When the etch step (*O)SiF3 + H2O(g) → *OH + SiF3(OH)(g) (H2O breaking the last Si-O back bond; once the site has reacted with 2 HF) on a-SiO₂ with 4.1 F atoms/nm² (surface Si with pre-reaction bonds to F of 1.56, 1.57 and 1.57 Å and to O of 1.60 Å, of which the 1.60 Å one breaks, lateral cell area 1.45 nm²) is calculated with rev-vdW-DF2//r2SCAN+rVV10 (remark: not checked against measurements; one patch of a glass that a learned potential made; one site of one small amorphous model; the surface is metastable, as it has a lower form), the adsorption energy before reaction (negative if bound) is -0.57 eV, the reaction energy (from the separated reactants to the separated products) is 0.22 eV, the reaction energy (from the separated reactants to the adsorbed products, before desorption) is -0.24 eV and the desorption energy of the gaseous product is 0.47 eV.